DFT results

OFR2 gives tetragonal TiZr₂Ge₂ (No. 127) a near-Fermi-level density of states (DOS, window half-width ≈ 0.2 eV) of 0.975 states/eV per atom.